C$_6$O$_3$N$_6$ (P6$_3$/m, hexagonal); r²SCAN+rVV10 shifted to the HSE06 gap; direct absorption edge (α = 1 μm⁻¹) 3.68 eV; calculated E$_{onset}$ − E$_g$ 0.13 eV; direct absorption edge (α = 10 μm⁻¹) 4.08 eV; direct absorption coefficient at 589 nm 0.00 per μm; limiting efficiency of a 0.5-micrometre-thick solar cell based on the direct absorption spectrum 0.6 %
C16H20CoN14S2 (P-1); r²SCAN+rVV10 shifted to the HSE06 gap; direct absorption edge (α = 1 μm⁻¹) 4.90 eV; calculated E$_{onset}$ − E$_g$ 1.04 eV; direct absorption edge (α = 10 μm⁻¹) 4.96 eV; direct absorption coefficient at 589 nm 0.00 per μm; limiting efficiency of a 0.5-micrometre-thick solar cell based on the direct absorption spectrum 0.0 %